At the r²SCAN+U level, Ti<sub>2</sub>V<sub>2</sub>O<sub>7</sub> in C2/m, no. 12 shows a ΔE<sub>f</sub> of -2.86 eV per atom.
According to DFT-r2SCAN, Fe7Ni16B6 in F-43m has a net magnetization of 0.85 μB/atom.
According to DFT-r2SCAN, ordered K<sub>0.5</sub>Na<sub>0.5</sub>BTeO<sub>5</sub> in C2, no. 5 has a r2SCAN-calculated ε<sub>inf</sub> of 3.71.
According to DFT-r2SCAN, Ta<sub>5</sub>Ge<sub>3</sub> in I4/mcm, no. 140 has a calculated density of 14.15 g/cc, an energy relative to the most stable decomposition products of 21 meV per atom, an atomisation energy per atom of 6.82 eV per atom and a total density of states (TDOS) at E<sub>F</sub> of 0.41 per eV per atom.
At the DFT-r2SCAN level, CoN<sub>2</sub> in Pnnm, no. 58 shows a shear modulus of elasticity of 211 GPa and a modulus of elasticity of 503 GPa.
At the r²SCAN, with faces that a learned potential relaxed and DFT didn't level, chalcostibite-type CuSbSe<sub>2</sub> shows a 5 nm particle formation energy from slabs optimized with a machine learning potential rather than DFT of -0.167 eV per atom.
According to DFT-r2SCAN, the (010) surface of NiIrAs2Se2 in Pc has an E<sub>surf</sub> of 0.62 J m⁻².
At the r²SCAN+rVV10 level, Ba<sub>3</sub>VSe<sub>5</sub> in I4/mcm, no. 140 shows a net magnetization of 0.00 μB/atom.